Computed values

Q: What does PBEsol give for a (110)-oriented film of SnO2 (about 7 Å thick, with hafnium in place of the outermost tin)?
A: The IP is 6.09 eV.

Task: estimate the HSE06 result for B2 CsCl (110) (5.6 Å thick film).
Answer: IP 6.36 eV
In experiments on CsCl (Pm-3m), the ionisation energy is 7.71 eV (photoelectric threshold).

Task: estimate the PBEsol result for Ca3BN3 (110) in P4/mmm (7.5 Å thick film).
Answer: IP 2.92 eV

Q: What does r²SCAN give for α-AlH3 (11-20) (6.6 Å thick film)?
A: The IP is 6.62 eV.

Q: What does r²SCAN give for a sheet of InSbTeSe2 (remark: doubtful)?
A: The IP is 5.13 eV.

Task: estimate the PBEsol result for a (11-20)-oriented film of GaInN2 (thickness ≈ 8 Å, indices referred to the ordered cell, Sc substituted for the outermost In).
Answer: IP 4.37 eV

Task: estimate the HSE06 result for SnGe4Si (11-20) in P3m1 (film thickness: 8.3 Å, termination: H).
Answer: IP 4.92 eV

Task: estimate the PBEsol result for Al3P2As (11-20) in P3m1 (5.9 Å thick film).
Answer: IP 5.50 eV

Task: estimate the PBEsol+D3 result for a sheet of InBr3 in C2/m (1 layer).
Answer: IP 7.28 eV

Task: estimate the vdW-DF result for V2Cd2O7 (110) in C2/m (16.6 Å thick film).
Answer: IP 7.17 eV

Q: What does PBE give for RuWO4 (001) in P-42_1m (11.3 Å thick film)?
A: The IP is 5.16 eV.

Task: estimate the LDA result for SnSiO4 (010) in Cmmm (6.5 Å thick film).
Answer: IP 8.03 eV